Calculated properties

## arsenic(III) selenide [No. 164]
r2SCAN and r2SCAN+rVV10 results
static permittivity: 430.0
experiment: As2Se3 (amorphous, vitreous): static permittivity 9.7 (at 36 GHz)

## platinum pyrophosphate [No. 14]
DFT-r2SCAN results
electronic permittivity: 3.86
ionic permittivity: 2.38
refractive index: 1.97
birefringence: 0.177
reflectance below the gap: 0.106
electronic polarisability: 14.2 Å³ per formula unit

## Sr2CoO2Cl2 [I4/mmm], at 300 K
r2SCAN+U results
lattice thermal conductivity (a): 5.3 W/(m K)
lattice thermal conductivity (b): 5.3 W/(m K)
lattice thermal conductivity (c): 1.1 W/(m K)

## Ca2ZrSe4 [Pbam]
r2SCAN+rVV10 and r2SCAN results
mean longitudinal polar phonon: 23 meV

## digallium pentatelluride [No. 12], temp. 300 K
r2SCAN+rVV10 results
cubic forces at classical thermal displacements percent of harmonic: 19
four phonon percent of heat carrying phonons scattering: 10
tunnelling percent of conductivity: 2

## LaPdTl [No. 189]
DFT-r2SCAN results
superconducting gap: 0.28 meV
gap spread: 19 %
London penetration depth: 78 nm
coherence length: 160 nm
Sommerfeld coefficient with phonon enhancement: 9.5 mJ/(K² mol of formula units)
states of both spins at Fermi level: 0.81 per eV per atom

## CsHgBr3 [No. 152]
r2SCAN and r2SCAN+rVV10 results
refractive indices for light polarised (across c): 1.983
refractive indices for light polarised (along c): 2.030

## BiAl2S4 [No. 126]
r2SCAN with spin–orbit coupling results
undoped carriers of each sign (900 K): 2.1e+15 per cm³

## SrPd3O6 [No. 65], temp. 300 K
DFT-r2SCAN results
frequency below which heat is carried in 100 nm grains (50%): 123 cm-1
frequency below which heat is carried in 100 nm grains (90%): 286 cm-1

## RhSbP [P21/c], at 600 K
DFT-r2SCAN results
frequency below which heat is carried (50%): 66 cm-1
frequency below which heat is carried (90%): 125 cm-1

## MgZnO2 [R-3m]
DFT-r2SCAN results
rms displacement along one axis at 298 K (Mg): 0.067 Å
rms displacement along one axis at 298 K (Zn): 0.072 Å
rms displacement along one axis at 298 K (O): 0.069 Å

## AgCd2AlSe4 [No. 121], temp. 300 K
r2SCAN+rVV10 results
frequency below which heat is carried (50%): 20 cm-1
frequency below which heat is carried (90%): 62 cm-1

## ordered Mg0.5Zn0.5Se [No. 122]
r2SCAN and r2SCAN+rVV10 results
highest polar longitudinal frequency: 329 cm-1

## ErCuSb2 [P4/nmm]
DFT-r2SCAN results
root mean square Fermi speed: 0.87 ×10⁶ m/s
coupling weighted logarithmic mean phonon energy: 9.0 meV
coupling weighted root mean square phonon energy: 12 meV
lambda times mean square phonon energy: 61 meV²
phonon energy below which half of lambda lies: 11 meV
highest phonon energy: 22 meV

## Ca2CdP2 [Cmc21], electrons
HSE06 with spin–orbit coupling results
Seebeck coefficient at 600 K (doping 1e+18 per cm³): -588 μV/K
Seebeck coefficient at 600 K (doping 1e+19 per cm³): -392 μV/K
Seebeck coefficient at 600 K (doping 1e+20 per cm³): -210 μV/K
Seebeck coefficient at 600 K (doping 1e+21 per cm³): -79 μV/K

## Gd2TiO5 [Pnma]
DFT-r2SCAN results
rms displacement along one axis at 0 K (Gd): 0.031 Å
rms displacement along one axis at 0 K (Ti): 0.037 Å
rms displacement along one axis at 0 K (O): 0.056 Å